At the harmonic transition-state theory on optB88-vdW//rev-vdW-DF2 level, the decomposition of surface-bound C$_{2}$H$_{6}$ to 2 surface-bound CH$_{3}$ fragments on the Rh(100) facet (remark: the same calculation in rev-vdW-DF2 missed its lab check on barriers) shows a log10(k$_{1}$/s⁻¹), forward step, T = 200 °C of -5.7, a log10(k$_{1}$/s⁻¹), forward step, T = 300 °C of -2.7, a log10(k$_{1}$/s⁻¹), forward step, T = 400 °C of -0.6, a log10 of the reverse rate coefficient in s⁻¹ per surface site at 300 °C, for unit coverages of the reacting species of -0.8 and a log10 of the fraction of gas-phase collisions with the surface that lead to reaction at 300 °C of -13.7.
According to harmonic transition-state theory on r2SCAN+rVV10//rev-vdW-DF2, the decomposition of surface-bound RuOF$_{4}$ to surface-bound RuOF$_{3}$ and F on Ru(0001) with 13.8 coadsorbed Al atoms per nm² (lateral cell area: 1.02 nm²) (remark: the same calculation in rev-vdW-DF2 missed its lab check on clean surfaces' barriers; an adsorbed state may be short-lived; it may split as it lands; may be too fast, as any rise to the separated fragments isn't counted; further bonds break past the saddle) has a log10(k$_{1}$/s⁻¹), forward step, T = 200 °C of 9.6, a log10(k$_{1}$/s⁻¹), forward step, T = 300 °C of 10.2 and a log10(k$_{1}$/s⁻¹), forward step, T = 400 °C of 10.5.
According to harmonic transition-state theory on rev-vdW-DF2, CNH(ads) → CN(ads) + H(ads) on RuAl(110) with mixed Al/Ru termination (remark: this method missed its lab check on barriers) has a log10(k$_{1}$/s⁻¹), forward step, T = 200 °C of 7.5, a log10(k$_{1}$/s⁻¹), forward step, T = 300 °C of 8.5, a log10(k$_{1}$/s⁻¹), forward step, T = 400 °C of 9.1 and a log10 of the reverse rate coefficient in s⁻¹ per surface site at 300 °C, for unit coverages of the reacting species of 6.7.
According to harmonic transition-state theory on RPBE//rev-vdW-DF2, the decomposition of surface-bound Mo(CH$_{2}$CHCHCH$_{2}$)$_{3}$ to surface-bound Mo(CH$_{2}$CHCHCH$_{2}$)$_{2}$(CH$_{2}$CHCCH$_{2}$) and H on Mo(110) with 11.4 coadsorbed O atoms per nm² (lateral cell area: 1.75 nm²) (remark: the layer has a lower arrangement that the search missed; the barrier may be far too high, as the path may not begin at the reactant's lowest pose; the layer rearranges into a higher form than its reference, and a lower one may exist; may be too fast, as any rise to the separated fragments isn't counted) has a log10(k$_{1}$/s⁻¹), forward step, T = 200 °C of -1.7, a log10(k$_{1}$/s⁻¹), forward step, T = 300 °C of 1.0 and a log10(k$_{1}$/s⁻¹), forward step, T = 400 °C of 2.9.
At the harmonic transition-state theory on rev-vdW-DF2 level, the reaction NiCp(NO)* → Ni(Cp)* + NO* on Si-terminated NiSi2(111) precovered with 7.8 Cl per nm² (lateral cell area: 1.15 nm²) (remark: this method missed its lab check on clean surfaces' barriers; an adsorbed state may be short-lived; the surface itself rearranges; the layer rearranges into a higher form than its reference, and a lower one may exist; only an estimate, as no saddle converged; may be too fast, as any rise to the separated fragments isn't counted) shows a log10(k$_{1}$/s⁻¹), forward step, T = 200 °C of -0.4, a log10(k$_{1}$/s⁻¹), forward step, T = 300 °C of 1.4 and a log10(k$_{1}$/s⁻¹), forward step, T = 400 °C of 2.7.
At the harmonic transition-state theory on rev-vdW-DF2 level, the reaction CH3CCHC* → CH2CCHC* + H* on Ir(100) (remark: this method missed its lab check on barriers) shows a log10(k$_{1}$/s⁻¹), forward step, T = 200 °C of 6.4, a log10(k$_{1}$/s⁻¹), forward step, T = 300 °C of 7.5, a log10(k$_{1}$/s⁻¹), forward step, T = 400 °C of 8.3 and a log10 of the reverse rate coefficient in s⁻¹ per surface site at 300 °C, for unit coverages of the reacting species of 5.3.
According to harmonic transition-state theory on RPBE//rev-vdW-DF2, the reaction Al(CH3CH(CH2)CH3)2(EtCp)* → Al(CH3CH(CH2)CH3)(EtCp)* + CH3CH(CH2)CH3* on Al/Ir-terminated IrAl(110) (remark: an adsorbate's ring lies on the surface, and has nearly left its metal; only an estimate, as no saddle converged) has a log10(k$_{1}$/s⁻¹), forward step, T = 200 °C of 8.7, a log10(k$_{1}$/s⁻¹), forward step, T = 300 °C of 9.5, a log10(k$_{1}$/s⁻¹), forward step, T = 400 °C of 10.1 and a log10 of the reverse rate coefficient in s⁻¹ per surface site at 300 °C, for unit coverages of the reacting species of 2.4.
According to harmonic transition-state theory on RPBE//rev-vdW-DF2, the reaction CH2NH* → CH2* + NH* on Al-terminated D023-ZrAl3(110) has a log10(k$_{1}$/s⁻¹), forward step, T = 200 °C of 3.0, a log10(k$_{1}$/s⁻¹), forward step, T = 300 °C of 4.9, a log10(k$_{1}$/s⁻¹), forward step, T = 400 °C of 6.2, a log10 of the reverse rate coefficient in s⁻¹ per surface site at 300 °C, for unit coverages of the reacting species of -7.5 and a log10 of the fraction of gas-phase collisions with the surface that lead to reaction at 300 °C of -3.9.
According to harmonic transition-state theory on r2SCAN+rVV10//rev-vdW-DF2, iodine loss from adsorbed SiICH3 (SiICH3* → SiCH3* + I*) on the Mo/Si-terminated (110) slab of tetragonal MoSi2 (remark: the same calculation in rev-vdW-DF2 missed its lab check on barriers; the saddle has no imaginary mode on a rigid slab) has a log10(k$_{1}$/s⁻¹), forward step, T = 200 °C of 12.4, a log10(k$_{1}$/s⁻¹), forward step, T = 300 °C of 12.4, a log10(k$_{1}$/s⁻¹), forward step, T = 400 °C of 12.4 and a log10 of the reverse rate coefficient in s⁻¹ per surface site at 300 °C, for unit coverages of the reacting species of 6.7.
According to harmonic transition-state theory on rev-vdW-DF2, CO$_{2}$* → CO* + O* on the Al-terminated NiAl(100) surface (remark: this method missed its lab check on barriers) has a log10(k$_{1}$/s⁻¹), forward step, T = 200 °C of 6.8, a log10(k$_{1}$/s⁻¹), forward step, T = 300 °C of 7.9, a log10(k$_{1}$/s⁻¹), forward step, T = 400 °C of 8.7, a log10 of the reverse rate coefficient in s⁻¹ per surface site at 300 °C, for unit coverages of the reacting species of 1.0 and a log10 of the fraction of gas-phase collisions with the surface that lead to reaction at 300 °C of 0.0.
At the harmonic transition-state theory on rev-vdW-DF2 level, the surface reaction Si$_{3}$H$_{8}$* → SiH$_{3}$SiH$_{2}$SiH$_{2}$* + H* on the (110) face of CsCl-type RuSi with mixed Ru–Si termination and 2.1 preadsorbed C(CH2)3 per nm² (0.97 nm² cell, tmm: trimethylenemethane) (remark: this method missed its lab check on clean surfaces' barriers; an adsorbate has partly split; it may split as it lands) shows a log10(k$_{1}$/s⁻¹), forward step, T = 200 °C of 0.5, a log10(k$_{1}$/s⁻¹), forward step, T = 300 °C of 2.6 and a log10(k$_{1}$/s⁻¹), forward step, T = 400 °C of 4.1.
According to harmonic transition-state theory on optB88-vdW//rev-vdW-DF2, the reaction Si(CH3)3(OCH(CH2N(CH3)2)(CH3))* → Si(CH3)2(OCH(CH2N(CH3)2)(CH3))* + CH3* on Ni(111) (remark: the same calculation in rev-vdW-DF2 missed its lab check on barriers) has a log10(k$_{1}$/s⁻¹), forward step, T = 200 °C of -7.8, a log10(k$_{1}$/s⁻¹), forward step, T = 300 °C of -4.4, a log10(k$_{1}$/s⁻¹), forward step, T = 400 °C of -2.0, a log10 of the reverse rate coefficient in s⁻¹ per surface site at 300 °C, for unit coverages of the reacting species of -6.5 and a log10 of the fraction of gas-phase collisions with the surface that lead to reaction at 300 °C of -9.5.
At the harmonic transition-state theory on rev-vdW-DF2 level, the reaction NH3* + F* → NH2* + HF* on Al-terminated Ni2Al3(10-11) (remark: this method missed its lab check on barriers; a lower minimum lies just before the saddle) shows a log10 of the forward rate constant in s⁻¹ at 200 °C, per site at unit coverages of -3.1, a log10 of the forward rate constant in s⁻¹ at 300 °C, per site at unit coverages of -0.4 and a log10 of the forward rate constant in s⁻¹ at 400 °C, per site at unit coverages of 1.4.
At the harmonic transition-state theory on r2SCAN+rVV10//rev-vdW-DF2 level, SiI$_{3}$OC(CH$_{3}$)(CHC(CH$_{3}$)(O))(a) → SiI$_{2}$OC(CH$_{3}$)(CHC(CH$_{3}$)(O))(a) + I(a) over NiSi(010) (Ni/Si-terminated, axes b < a < c) (remark: the same calculation in rev-vdW-DF2 missed its lab check on barriers; a lower, chelated state may have been missed; the barrier may be too low, as DFT didn't follow the whole path; it probably has a faster way to split) shows a log10(k$_{1}$/s⁻¹), forward step, T = 200 °C of 9.2, a log10(k$_{1}$/s⁻¹), forward step, T = 300 °C of 9.9 and a log10(k$_{1}$/s⁻¹), forward step, T = 400 °C of 10.3.
According to harmonic transition-state theory on optB88-vdW//rev-vdW-DF2, the surface step CCC* → C2* + C* over Al/Cu-terminated θ-CuAl$_{2}$(101) (remark: the same calculation in rev-vdW-DF2 missed its lab check on barriers; the surface itself rearranges) has a log10(k$_{1}$/s⁻¹), forward step, T = 200 °C of -2.2, a log10(k$_{1}$/s⁻¹), forward step, T = 300 °C of 0.5, a log10(k$_{1}$/s⁻¹), forward step, T = 400 °C of 2.3 and a log10 of the reverse rate coefficient in s⁻¹ per surface site at 300 °C, for unit coverages of the reacting species of 4.2.
At the harmonic transition-state theory on optB88-vdW//rev-vdW-DF2 level, the reaction SiH4* → SiH3* + H* on Si-terminated CoSi2(111) precovered with 1.3 iPr-amd per nm² (1.49 nm² cell, iPr-amd: N,N'-diisopropylacetamidinate) (remark: the same calculation in rev-vdW-DF2 missed its lab check on clean surfaces' barriers) shows a log10(k$_{1}$/s⁻¹), forward step, T = 200 °C of 3.7, a log10(k$_{1}$/s⁻¹), forward step, T = 300 °C of 5.1, a log10(k$_{1}$/s⁻¹), forward step, T = 400 °C of 6.0, a log10 of the reverse rate coefficient in s⁻¹ per surface site at 300 °C, for unit coverages of the reacting species of 1.7 and a common logarithm of the reaction probability per surface collision from the gas phase at 300 °C, layer blocking not included of -6.0.